Co₇CrTa₄ (No. 10), well-separated dopants; hybrid DFT (HSE06) (remark: doubtful: the cells may be in different spin or electronic states, so their differences needn't come from the stated change); electronic DOS in a window of about ±0.4 eV centered on the Fermi energy: 0.664 states/eV per atom